First-principles data

## GaSb, Ti substitutional on Ga
DD-RSH-CAM results
remark: this method missed its lab check
highest stable charge state: 0.00 e
lowest stable charge state: -1 e

## orthorhombic Ta3N5, Fe substitutional on Ta, Wyckoff position 4c, coordinated by 6 N at an average distance of 2.08 Å
DD-RSH-CAM results
remark: a charge may not be stable; this method missed its lab check
highest stable charge state: 4 e

## Si, substitutional La dopant
HSE results
remark: not checked against measurements
highest stable charge state: 1 e
lowest stable charge state: -1 e

## beta-Ga2O3 in C2/m, interstitial As
DD-RSH-CAM results
remark: a lower state may be missing; this method missed its lab check
highest stable charge state: 5 e
lowest stable charge state: -1 e

## hexagonal La2O3 in P-3m1, Gd on La's site
DD-RSH-CAM results
remark: the carriers may be the host's own; a charge may not be stable; a further charge may be stable
highest stable charge state: 2 e

## β-Si3N4 in No. 176, interstitial Mg
DD-RSH-CAM results
remark: a lower state may be missing; a further charge may be stable; this method missed its lab check
highest stable charge state: 2 e
lowest stable charge state: 0.00 e

## InSb, Co substitutional on In
HSE results
remark: a further charge may be stable; this method missed its lab check
highest stable charge state: 0.00 e
lowest stable charge state: -1 e

## monoclinic HfO2 in No. 14, Cu substitutional on Hf
r2SCAN with HSE06 band edges results
remark: a charge may not be stable; the carriers may be the host's own; a further charge may be stable; this method missed its lab check
highest stable charge state: 3 e

## ZnInGaO4 in No. 160, Ti substitutional on Ga
HSE results
remark: a further charge may be stable; this method missed its lab check
highest stable charge state: 1 e
lowest stable charge state: 0.00 e

## ordered GeSe0.75S0.25 in No. 2, interstitial Cr, ordered alloy
DD-RSH-CAM results
remark: a lower state may be missing; a further charge may be stable; this method missed its lab check
highest stable charge state: 2 e
lowest stable charge state: 0.00 e

## cubic Sc2O3, La substitutional on Sc, at the 8a Wyckoff position with 6 O nearest neighbours, average distance 2.12 Å
DD-RSH-CAM results
remark: the carriers may be the host's own; a charge may not be stable
highest stable charge state: 2 e

## 2H-WSe2, Sb substitutional on Se
HSE results
remark: not checked against measurements
highest stable charge state: 0.00 e
lowest stable charge state: -1 e

## trigonal Te, interstitial Mo
HSE results
remark: a lower state may be missing; a charge may not be stable; a further charge may be stable; this method missed its lab check
highest stable charge state: 2 e
lowest stable charge state: -2 e

## 2H-MoSe2, B substitutional on Mo
r2SCAN+rVV10 with HSE06 band edges results
remark: a charge may not be stable; this method missed its lab check
highest stable charge state: 1 e
lowest stable charge state: -2 e

## B-Nb2O5 in C2/c, Sc on Nb's site
HSE results
remark: a further charge may be stable
highest stable charge state: 0.00 e
lowest stable charge state: -2 e

## ordered Ga0.125Al0.875N in No. 8, Be substitutional on Al, alloy with ordered site occupancy, 4b crystallographic site with 4 adjacent nitrogen atoms, 1.89 Å away on average
DD-RSH-CAM results
remark: a further charge may be stable; this method missed its lab check
highest stable charge state: 0.00 e
lowest stable charge state: -1 e

## α-SnO, Y substitutional on Sn
HSE results
remark: a further charge may be stable; this method missed its lab check
highest stable charge state: 1 e
lowest stable charge state: 0.00 e

## GaAs, interstitial W
HSE results
remark: a lower state may be missing; a charge may not be stable; this method missed its lab check
highest stable charge state: 3 e

## YAl3N4 in Cm, Si on Y's site, an ordered alloy
DD-RSH-CAM results
remark: this method missed its lab check
highest stable charge state: 1 e
lowest stable charge state: 0.00 e

## GaN, B substitutional on N
r2SCAN with HSE06 band edges results
remark: a further charge may be stable
highest stable charge state: 4 e
lowest stable charge state: -2 e

## InN, C substitutional on In
DD-RSH-CAM results
remark: a further charge may be stable; this method missed its lab check
highest stable charge state: 1 e
lowest stable charge state: 0.00 e

## α-Al2O3 in R-3c, Ba on Al's site
r2SCAN with HSE06 band edges results
remark: a further charge may be stable; this method missed its lab check
highest stable charge state: 0.00 e
lowest stable charge state: -1 e

## cubic SrTiO3 in Pm-3m, Hf on Sr's site
HSE results
remark: a further charge may be stable
highest stable charge state: 2 e
lowest stable charge state: 0.00 e

## ordered Hf0.5Zr0.5O2 in No. 2, N substitutional on O, at the 2i position of the ordered alloy, a site surrounded by 1 Hf, 2 Zr and 1 O atoms at 2.20 Å on average
r2SCAN with HSE06 band edges results
remark: a further charge may be stable; this method missed its lab check
highest stable charge state: 5 e
lowest stable charge state: -1 e

## ferroelectric orthorhombic ZrO2, Cu substitutional on Zr
HSE results
remark: the carriers may be the host's own; a charge may not be stable; this method missed its lab check
highest stable charge state: 4 e

## YAG (Y3Al5O12) in No. 230, Ta substitutional on Al, at the 16a Wyckoff position with 6 O nearest neighbours, average distance 1.92 Å
r2SCAN with HSE06 band edges results
highest stable charge state: 2 e
lowest stable charge state: -1 e

## ZnO, Re substitutional on Zn
r2SCAN with HSE06 band edges results
remark: a charge may not be stable; a further charge may be stable
highest stable charge state: 4 e

## argutite (GeO2), interstitial Si
DD-RSH-CAM results
remark: a further charge may be stable; a lower state may be missing; this method missed its lab check
highest stable charge state: 4 e
lowest stable charge state: 0.00 e

## BN in F-43m, Co on B's site
DD-RSH-CAM results
remark: a charge may not be stable; this method missed its lab check
highest stable charge state: 2 e

## ordered In0.75Al0.25As in No. 215, Cr substitutional on In, ordered alloy
r2SCAN+rVV10 with HSE06 band edges results
remark: this method missed its lab check
highest stable charge state: 1 e
lowest stable charge state: -1 e

## AlSb, N substitutional on Sb
HSE results
highest stable charge state: 0.00 e

## zinc-blende Ge0.5Si0.5, Sb substitutional on Si
DD-RSH-CAM results
remark: a further charge may be stable; this method missed its lab check
highest stable charge state: 1 e
lowest stable charge state: 0.00 e